Computed values

Formula	Symmetry	Method	Resistivity times mean free path along worst axis [×10⁻¹⁶ Ω m²]
Mg3 Pt2 Y1	No. 12	r²SCAN	29.6
Al1 V6 W2	No. 12	r²SCAN	16.8
Bi1 In4 Mg5	No. 123	r²SCAN	12.0
Ag1 Au5 Mg2	No. 139	r²SCAN	10.7